Calculated properties

When aqueous [Rh(OH)3(H2O)3] (octahedral, singlet) is calculated with B3LYP-D4/C-PCM with no outer waters, the Rh–OH bond length is 1.982 Å and the Rh–O_w bond distance is 2.151 Å.